Calculated properties

Q: What does r2SCAN give for Zn2MnSc3 (P4/mmm, no. 123)?
A: The worst-axis resistivity scaling figure of merit ρ0 × λ is 36.0 ×10⁻¹⁶ Ω m².

Q: What does r2SCAN give for La2CuGa3Al4 (P-4m2)?
A: The worst-axis resistivity scaling figure of merit ρ0 × λ is 61.4 ×10⁻¹⁶ Ω m².

Q: What does r2SCAN give for Sr2AuGa3Sn4 (P-4m2)?
A: The worst-axis resistivity scaling figure of merit ρ0 × λ is 98.5 ×10⁻¹⁶ Ω m².

Q: What does r2SCAN give for Sn5InLa2 (Pbam, no. 55)?
A: The worst-axis resistivity scaling figure of merit ρ0 × λ is 15.4 ×10⁻¹⁶ Ω m².

Q: What does r2SCAN give for BiZnMg14 (Amm2, no. 38)?
A: The worst-axis resistivity scaling figure of merit ρ0 × λ is 19.1 ×10⁻¹⁶ Ω m².

Task: estimate the r2SCAN result for SnZn3Mg4 (P4/mmm, no. 123).
Answer: worst-axis resistivity scaling figure of merit ρ0 × λ 9.98 ×10⁻¹⁶ Ω m²

Task: estimate the r2SCAN result for Rh3PdTe6 (R3, no. 146).
Answer: worst-axis resistivity scaling figure of merit ρ0 × λ 25.2 ×10⁻¹⁶ Ω m²

Q: What does r2SCAN give for GaZr2Sc (P4/mmm, no. 123)?
A: The worst-axis resistivity scaling figure of merit ρ0 × λ is 16.9 ×10⁻¹⁶ Ω m².

Task: estimate the r2SCAN result for Zn3AgLa2 (Fmmm, no. 69).
Answer: worst-axis resistivity scaling figure of merit ρ0 × λ 19.0 ×10⁻¹⁶ Ω m²

Q: What does r2SCAN give for Sn2NbTi5 (I4/mmm, no. 139)?
A: The worst-axis resistivity scaling figure of merit ρ0 × λ is 22.8 ×10⁻¹⁶ Ω m² and the transport spin polarisation is 1 %.

Q: What does r2SCAN give for LuAgSi (P-62m)?
A: The worst-axis resistivity scaling figure of merit ρ0 × λ is 105 ×10⁻¹⁶ Ω m².

Task: estimate the r2SCAN result for Sr2Cu4GeP3 (P-4m2).
Answer: worst-axis resistivity scaling figure of merit ρ0 × λ 45.3 ×10⁻¹⁶ Ω m²

Task: estimate the r2SCAN result for Zn4Au3Ni2 (C2/m, no. 12).
Answer: worst-axis resistivity scaling figure of merit ρ0 × λ 12.7 ×10⁻¹⁶ Ω m²

Q: What does r2SCAN give for CoTh2C (Cmcm, no. 63)?
A: The worst-axis resistivity scaling figure of merit ρ0 × λ is 103 ×10⁻¹⁶ Ω m².

Q: What does r2SCAN give for V6ScGe6 (P6/mmm, no. 191)?
A: The worst-axis resistivity scaling figure of merit ρ0 × λ is 46.0 ×10⁻¹⁶ Ω m².

Task: estimate the r2SCAN result for Y2PdGa6 (P-3m1).
Answer: worst-axis resistivity scaling figure of merit ρ0 × λ 18.5 ×10⁻¹⁶ Ω m²